hybrid DFT (HSE06) gives the neutral Ti vacancy (VTi) (15-fold site) in hexagonal Ti7Nb3Ga3Sb3 [P-62m] (32-atom host supercell) an average DOS within approximately ±0.4 eV of the Fermi level of 0.545 states/eV per atom.